LAK on r2SCAN geometries run on a-InGaZnO₄ (low density, 5.53 g/cc), O atom (bonded to 2 In and 1 Zn; 2.88 Å from the defect) at an O vacancy holding one H (charge -1; as H on metal; the missing O was bonded to 1 Ga and 3 Zn; nearest metals Zn at 2.0 Å, Ga at 2.2 Å, Zn at 2.5 Å, Zn at 2.5 Å and Zn at 2.7 Å) (remark: such values missed their lab check; a learned potential made the glass; it may ionize in a larger cell; metals trap two of the electrons, and in HSE06 such forms are almost never as stable as charge +1) finished: quadrupole coupling C_Q of ¹⁷O = 4.44 MHz